With r2SCAN, we obtain for a complex of S on the C site and a missing C atom in 4H-SiC (hk configuration on C sites, total magnetic moment 0 μ_B for q = +2 and 1 μ_B for q = +1) (remark: such values missed their lab check) a full width at half maximum of the emission band at 0 K for electron capture at charge +2 of 0.37 eV and an emission FWHM at 0 K for hole capture in charge state +1 of 0.34 eV.
With harmonic transition-state theory on optB88-vdW//rev-vdW-DF2, we obtain for the reaction MoO2I2* → MoO2I* + I* on Mo(321) precovered with 5.4 I per nm² (1.11 nm² cell) (remark: the same calculation in rev-vdW-DF2 missed its lab check on clean surfaces' barriers; the layer rearranges into a higher form than its reference, and a lower one may exist; the saddle has no imaginary mode on a rigid slab; may be too fast, as any rise to the separated fragments isn't counted) a decadic logarithm of the forward rate coefficient in s⁻¹ at 200 °C of -2.3, a decadic logarithm of the forward rate coefficient in s⁻¹ at 300 °C of 0.4 and a decadic logarithm of the forward rate coefficient in s⁻¹ at 400 °C of 2.2.
With optB88-vdW//rev-vdW-DF2, we obtain for CH3CH2I* → CH2CH2I* + H* on Ir(111) at a MeCp precoverage of 1.9 nm⁻² (periodic surface cell of 1.61 square nanometres) (remark: the same calculation in rev-vdW-DF2 missed its lab check on clean surfaces' barriers; any barrier to entering the layer is left out; further bonds break past the saddle) an energy of the activated complex relative to the reactant in the gas phase of -0.57 eV.
With harmonic transition-state theory on r²SCAN+rVV10//rev-vdW-DF2, we obtain for the reaction CN* → C* + N* on Al/Co-terminated CoAl(110) precovered with 3.3 I per nm² (0.91 nm² cell) (remark: the same calculation in rev-vdW-DF2 missed its lab check on clean surfaces' barriers; the slab's lower magnetic state isn't used) a decadic logarithm of the forward rate coefficient in s⁻¹ at 200 °C of -13.7, a decadic logarithm of the forward rate coefficient in s⁻¹ at 300 °C of -9.2, a decadic logarithm of the forward rate coefficient in s⁻¹ at 400 °C of -6.0 and a lg(k_rev/s⁻¹) at 300 °C, site-normalised, unit coverages of -6.8.